DFT results

According to rev-vdW-DF2 on r2SCAN+rVV10 geometries, one Hf atom on free-standing monolayer GaS with one S vacancy in the upper face (remark: the same calculation in r2SCAN+rVV10 missed its lab check) has a binding energy (at its deepest site, against the free atom, positive if bound) of 5.92 eV, an energy relative to the free atom (at the transition state for passing through) of -2.44 eV, an energy relative to an adatom on the pristine sheet (at its deepest site) of -4.73 eV and an energy relative to an adatom on the pristine sheet (at the transition state for passing through) of -1.26 eV. At the transition-state theory on optB88-vdW//r2SCAN+rVV10 (no better than guessing on published processes) level, the initial uptake of tetrakis(dimethylamido)hafnium after the inhibitor 3-hexyne (100 Pa; a layer with a one-molecule gap in each cell wherever it stays) on bare Ru(0001) vs. a-HfO2 (6.7 OH/nm²) (p_precursor = 10 Pa) (remark: r2SCAN+rVV10 missed its lab check on sticking probabilities; first steps on ideal surfaces, not a film's selectivity; one patch of a glass that a learned potential made; this approach missed its lab check on selectivity; uptake on Ru(0001) is rough) shows a log10 of the uptake rate on Ru(0001) over that on HfO2 (150 °C) of -12.5, a log10 of the uptake rate on Ru(0001) over that on HfO2 (250 °C) of -12.1 and a log10 of the uptake rate on Ru(0001) over that on HfO2 (350 °C) of -11.8. At the scalar-relativistic r2SCAN level, an isolated pair of neutral Al and Au atoms (lowest electronic state found, positive if the Au end is positive) shows a dipole moment (1.2 Å apart) of -0.53 D, a dipole moment (1.3 Å apart) of -0.82 D, a dipole moment (1.4 Å apart) of -0.39 D, a dipole moment (1.5 Å apart) of -0.14 D, a dipole moment (1.6 Å apart) of 0.00 D and a dipole moment (1.8 Å apart) of 0.02 D. At the transition-state theory on rev-vdW-DF2//r2SCAN+rVV10 (no better than guessing on published processes) level, the initial uptake of AlCl3 with no inhibitor on bare Cu(111) vs. a-SiO2 (4.1 OH/nm²) (p_precursor = 10 Pa) (remark: this method missed its lab check on sticking probabilities; first steps on ideal surfaces, not a film's selectivity; one patch of a glass that a learned potential made; the limits are for a further step that takes 1 s or no time; the reference surface relaxed to a lower form; the slab has a lower form; this approach missed its lab check on selectivity; uptake on Cu(111) may be too high; uptake on SiO2 may be too high) shows a lower limit of log10 of the uptake rate on Cu(111) over that on SiO2 (150 °C) of -3.7, a lower limit of log10 of the uptake rate on Cu(111) over that on SiO2 (250 °C) of -6.0, a lower limit of log10 of the uptake rate on Cu(111) over that on SiO2 (350 °C) of -7.6, a upper limit of log10 of the uptake rate on Cu(111) over that on SiO2 (150 °C) of 0.0, a upper limit of log10 of the uptake rate on Cu(111) over that on SiO2 (250 °C) of 0.0 and a upper limit of log10 of the uptake rate on Cu(111) over that on SiO2 (350 °C) of 0.0. According to r2SCAN with HSE06 band edges, a substitutional Mn impurity at the Ge site in zinc-blende GeSi (remark: a charge may not be stable; this method missed its lab check) has a highest stable charge of 1 e and a lowest stable charge of -2 e. At the r2SCAN+rVV10//rev-vdW-DF2 level, the reaction MoH2(Cp)* → MoH2* + (Cp)* on Mo(111) (remark: this method puts whole depositions too far uphill) shows a reaction energy (each species adsorbed separately) of 0.07 eV. At the transition-state theory on r2SCAN+rVV10 level, the etch step (*N)2(*NH)Si(OH) + HF(g) → (*N)(*NH)SiF(OH) + *NH (HF breaking the Si-N back bond (to *N)) on β-Si3N4(0001) surface with 6.0 OH groups and 6.0 NH groups per nm² (lateral cell size: 1.50 nm²) (remark: this method missed its lab check on barriers; the surface is metastable, as it has a lower form) shows a log10 of the rate of crossing the barrier in s⁻¹ (from the gas at 1 Torr, per free site, 25 °C) of -9.7, a log10 of the rate of crossing the barrier in s⁻¹ (from the gas at 1 Torr, per free site, 250 °C) of -4.6, a log10 of the rate of crossing the barrier in s⁻¹ (from the gas at 1 Torr, per free site, 600 °C) of -1.9, a log10 of the rate constant of crossing the barrier in s⁻¹ (from the adsorbed state, 25 °C) of -8.3, a log10 of the rate constant of crossing the barrier in s⁻¹ (from the adsorbed state, 250 °C) of 0.4 and a log10 of the rate constant of crossing the barrier in s⁻¹ (from the adsorbed state, 600 °C) of 5.0. At the r2SCAN on r2SCAN+rVV10 geometries level, a C atom (in C6H10; bonded to 3 H and C; one of 2 alike) of reacted 3-hexyne (turned into C6H10Cl (with Cl from the slab, on Si)) on Si(100)-(2×1):Cl with Cl–Si–Si–Cl dimers (at a coverage of 0.85/nm²) (remark: other products may be lower) shows a Bader charge of C (ground state) of 0.04 e, a Bader charge of C (with the core hole, counting its charge) of -1.10 e, an adsorbate's gain of Bader electrons with the core hole (which overstates the charge transfer) of 0.20 and a range of the initial-state C 1s shifts over the like atoms (highest less lowest) of 0.16 eV. At the transition-state theory on r2SCAN+rVV10 (no better than guessing on published processes) level, the initial uptake of MoOF4 after the inhibitor aniline (100 Pa; a layer with a one-molecule gap in each cell wherever it stays) on adsorbate-free W(110) against non-crystalline Si3N4 with 4.3 NH2 and 4.3 NH per square nanometre (p_precursor = 10 Pa) (remark: this method missed its lab check on sticking probabilities; first steps on ideal surfaces, not a film's selectivity; one patch of a glass that a learned potential made; the slab has a lower form; this approach missed its lab check on selectivity; uptake on W(110) may be too high) shows a log10 of the uptake rate on W(110) over that on Si3N4 (250 °C) of 0.0, a log10 of the uptake rate on W(110) over that on Si3N4 (400 °C) of 0.0 and a log10 of the uptake rate on W(110) over that on Si3N4 (550 °C) of 0.1. According to RPBE//r2SCAN+rVV10, the reaction Hf(CH3)2* + F* + Al(CH3)3(g) → Hf(CH3)3* + AlF(CH3)2(g) at a top Hf atom (originally bonded to 5 F and 1 O) on amorphous HfO2 film surface carrying 6.7 fluorine atoms per nm² (in-plane supercell area: 1.19 nm2) (remark: not checked against measurements; a state may be metastable; one patch of a glass that a learned potential made; the surface is metastable, as it has a lower form) has a reaction energy of the ligand's uptake of 0.88 eV. According to PBE0-D3(BJ)//ωB97X-D3(BJ), dissociative electron attachment to gas-phase HfFCl2 yielding HfFCl⁻ + Cl (remark: not checked against measurements) has a thermochemical threshold energy at 0 K of 4.13 eV. At the scalar-relativistic LDA level, a pair of neutral Br and Ta atoms in vacuum (b = 0 trajectory on the lowest electronic state found, as a function of relative translational energy) (remark: not checked against measurements) shows a distance of closest approach (at 300 eV) of 0.911 Å, a distance of closest approach (at 1000 eV) of 0.675 Å and a distance of closest approach (at 3000 eV) of 0.500 Å. At the r2SCAN+rVV10 level, the rutile phase of TiO2 (fully relaxed, space group P42/mnm) (remark: not checked against measurements) shows a shortest lattice constant of 2.951 Å, a middle lattice constant of 4.584 Å, a longest lattice constant of 4.584 Å, a volume per formula unit of 31.00 Å³ and a largest displacement from an ideal site of 0.00 Å. At the r2SCAN+rVV10 level, the reaction Al-N + H2O → Al-OH + H-N of one molecule with one Al-N bond in amorphous AlN (at one 1.87 Å bond picked as typical, with the attacked Al bonded to 4 N, and the leaving N to 3 Al at angles of 110° and 114° to the bond) (remark: this method missed its lab check on reaction energies; a learned potential made the glass; other bonds change too; the search is unsure in glasses with a metal; the molecule falls apart with no barrier; the attacked bond doesn't fully break) shows a free energy of reaction (each gas at 1 bar, 25 °C) of 0.54 eV, a free energy of reaction (each gas at 1 bar, 400 °C) of 1.21 eV and a free energy of reaction (each gas at 1 bar, 900 °C) of 2.07 eV. At the PBE0-D3(BJ)//ωB97X-D3(BJ) level, the reaction TaCl4I(g) → TaCl4(g) + I(g) (remark: not checked against measurements; includes a large, rough spin-orbit shift) shows a bond dissociation energy at 0 K of 2.21 eV. According to rev-vdW-DF2, an adlayer of chd on Ru(0001) (1.59 nm² cell, chd: 1,3-cyclohexadiene) has a work function (2.5 per nm²) of 3.67 eV, a mean Bader charge per adsorbate (2.5 per nm²) of -0.48 e, a work function (4.4 per nm²) of 3.41 eV and a mean Bader charge per adsorbate (4.4 per nm²) of -0.36 e. According to LAK on r2SCAN geometries, an O atom (bonded to 1 In, 1 Ga and 2 Zn; to 1 In, 1 Ga and 1 Zn without the defect; 3.38 Å from the defect) at interstitial H (charge -1; as H on metal; nearest metals Zn at 1.7 Å, In at 1.9 Å, Zn at 2.8 Å, Zn at 2.9 Å and Zn at 3.2 Å) in amorphous InGaZnO_x (In/Ga/Zn molar ratio 1/3/6) (remark: such values missed their lab check; a learned potential made the glass; usually not the lowest form at this charge; the sign means little, as η is near 1) has a quadrupole coupling C_Q of ¹⁷O of -1.87 MHz. At the HSE06 on r2SCAN geometries level, an O atom (bonded to 2 In, 1 Ga and 1 Zn; 3.56 Å from the defect) at an O vacancy (charge 0; the missing O was bonded to 1 In and 2 Ga; nearest metals Ga at 1.4 Å, Ga at 1.5 Å, In at 2.3 Å, In at 3.3 Å and In at 3.7 Å) in amorphous InGaZnO4 (cooled at 270 K/ps) (remark: such values missed their lab check; a learned potential made the glass; includes a lasting rearrangement of the glass) shows a quadrupole coupling C_Q of ¹⁷O of 3.03 MHz. According to PBEsol ΔSCF on r2SCAN+rVV10 geometries, an N atom (bonded to 3 C, and to Ti of the surface) of intact adsorbed NMe3 on bare TiN (100) substrate (at a coverage of 0.86/nm²) (remark: its lab check passed, but had no case like this; the hole is probably overscreened in this small cell) has a core-level N 1s binding energy (from the Fermi level, calibrated to one measured line) of 401.41 eV and a core-level N 1s binding-energy shift (relative to the substrate's own line) of 3.97 eV. At the PBE0-D3(BJ)//ωB97X-D3(BJ) level, the gas-phase ion-pair formation e⁻ + WSCl4 → WSCl3⁺ + Cl⁻ + e⁻ (remark: not checked against measurements) shows a thermochemical threshold energy at 0 K of 7.10 eV. At the LC-ωPBE-D3(BJ)/SMD//B3LYP-D4 with no outer waters level, the aqueous conversion of [BiCl2(H2O)6]⁺ (dodecahedral, singlet) to [BiCl2(H2O)4]⁺ (pentagonal pyramidal, singlet) (balanced by liquid water) (remark: not checked against measurements) shows a standard Gibbs energy change at 25 °C of -12.1 kJ/mol. At the r2SCAN+rVV10 level, wurtzite-structure AlN with 50% of its cation sites occupied by Sc ((0001) film, εxx = εyy = -1%, single SQS cell (Al24Sc24N48), single ferroelectric domain) shows a clamped-ion piezoelectric constant e33 of -0.47 C/m², an internal-strain part of the piezoelectric constant e33 of 3.82 C/m² and a clamped-ion elastic constant C33 of 323 GPa. According to r2SCAN+rVV10, bulk hcp Co (at zero stress) (remark: not checked against measurements) has a lattice constant a of 2.466 Å and a lattice constant c of 4.002 Å. At the transition-state theory on rev-vdW-DF2//r2SCAN+rVV10 level, (dimethylamino)trimethylsilane adsorbed on W(110) with a (2×1) array of threefold-coordinated O adatoms at a coverage of 0.5 ML (1.13 nm² periodic slab model) (remark: not checked against measurements) shows a Arrhenius activation energy of molecular desorption (250 °C) of 0.60 eV, a log10 of the rate constant of molecular desorption in s⁻¹ (150 °C) of 10.6, a log10 of the rate constant of molecular desorption in s⁻¹ (250 °C) of 12.0 and a log10 of the rate constant of molecular desorption in s⁻¹ (350 °C) of 12.9. At the rev-vdW-DF2 on r2SCAN+rVV10 geometries level, the reaction Si-N + H2O → Si-OH + H-N of one molecule with one Si-N bond in Si28B24N54C8H10 model of amorphous SiBCN with 8 at.% hydrogen (at one representative 1.71 Å Si–N bond, attacked Si coordinated by 3 N and 1 C, leaving N by 1 H and 2 Si at 114° and 128° to that bond) (remark: not checked against measurements; the glass is a bond-switching model; this glass's gap and easiest reactions may be those of defects) shows an energy of the molecule beside the bond before it reacts (relative to the free gas and the empty glass) of -0.64 eV. According to r2SCAN with semicore states, a Zn atom (bonded to 4 O at 1.91 to 2.03 Å) in amorphous InGaZnO_x (In/Ga/Zn molar ratio 2/1/3) (defect-free, melt-quenched sample 1) (remark: such values missed their lab check; a learned potential made the glass) has a quadrupole coupling C_Q of ⁶⁷Zn of 24.7 MHz. According to rev-vdW-DF2 on r2SCAN+rVV10 geometries, one HCl molecule in densified non-crystalline SiO2 (bottleneck of one cell, ring = 11 Si + 11 O, d(bottleneck center–nearest atom) = 1.39 Å in the unperturbed host, guest–host d_min = 2.03 Å for H···O) (remark: not checked against measurements; the glass is a bond-switching model; for the intact gas, which may also react with the glass) has a barrier to permeation (highest point of the easiest path through the glass, relative to the free gas) of 3.02 eV and a barrier to diffusion (highest point of the easiest path through the glass, relative to the lowest site) of 2.65 eV. At the PBEsol level, niobium(II) sulfide (NbS) [P-6m2] (remark: not checked against measurements) shows a squared Drude plasma energy (along a) of 31.7 eV² and a squared Drude plasma energy (along c) of 53.6 eV². At the ωB97M-V/SMD//B3LYP-D4 level, the first transition state in the aqueous oxidation of the Si-H bond of Si(GeH3)F2-H (a cluster model of SiGe) by peracetic acid (3 further explicit waters, etchant at 1 mol/L, multistep oxidation; at this point: Si-O forms and H transfer) shows a Si-H Wiberg bond order (bond to the leaving group) of 0.87, an intrinsic atomic orbital charge on the central Si of 1.34 e, an intrinsic atomic orbital charge on the leaving H of -0.20 e and a Si-O Wiberg bond order (forming bond) of 0.30. At the HSE06 on r2SCAN geometries level, an O atom (bonded to 2 Ga and 2 Zn; 3.36 Å from the defect) at interstitial H (charge -1; as H on metal; nearest metals In at 1.9 Å, In at 2.0 Å, Zn at 2.8 Å, In at 2.9 Å and Ga at 3.2 Å) in amorphous InGaZnO_x (In/Ga/Zn molar ratio 1/4/1) (remark: such values missed their lab check; a learned potential made the glass; usually not the lowest form at this charge) shows a quadrupole coupling C_Q of ¹⁷O of -2.29 MHz. According to r2SCAN, defect complex V_O + 2 F near the heterointerface of a monoclinic HfO2(001) film on amorphous SiO2 (0.2 Å from interface 1 in m-HfO2) (remark: one site in one model; the defect moves or rebonds away from this site; includes a wider rearrangement of the stack; not checked against measurements) has a binding energy (positive if bound) relative to 2 separate atoms of interstitial F 4.7 Å into the amorphous SiO2 (Fermi level at the VBM of monoclinic HfO2) of 2.52 eV and a binding energy (positive if bound) relative to 2 separate atoms of interstitial F 4.7 Å into the amorphous SiO2 (Fermi level at mid-gap of monoclinic HfO2) of 3.96 eV. At the r2SCAN+rVV10 level, wurtzite-structure Al0.67Sc0.33N with 16.7% of its cation sites occupied by Gd (stress-free, Al24Sc16Gd8N48 SQS supercell, one configuration, monodomain) shows a clamped-ion piezoelectric constant e33 of -0.52 C/m², an internal-strain part of the piezoelectric constant e33 of 3.20 C/m² and a clamped-ion elastic constant C33 of 327 GPa.